Calculated properties

When NiCuAl2 in P4/mmm is calculated with r2SCAN, the atomic volume is 12 Å³ per atom.